PET-OMat-S (machine-learned potential) predicts that WMn2Sn in Fm-3m, cubic has a formation energy of 0.13 eV/atom.
MACE-MPA-0 (machine-learned potential) predicts that Mg2Zn5CdO8 in P1, triclinic has a formation energy of -1.81 eV/atom.
PBEsol predicts that Sc2AlGaO6 in R3, rhombohedral has a formation energy of -3.06 eV/atom.
SevenNet-l3i5 (machine-learned potential) gives chalcopyrite Ga2PAs in I-42d a formation energy of -0.39 eV/atom.
PBE predicts that AuCu3-type ScIn3 in Pm-3m, cubic (remark: doubtful: it includes the strain energy of another functional's geometry) has a formation energy of -0.29 eV/atom.
SevenNet-l3i5 (machine-learned potential) predicts that MnP-type nickel germanide has a formation energy of -0.32 eV/atom.
vdW-DF gives a 2D sheet of matlockite-type PbFBr (1 layer) a formation energy of -1.90 eV/atom.
PBE predicts that Al2Ti in Fm-3m, cubic has a formation energy of 0.24 eV/atom.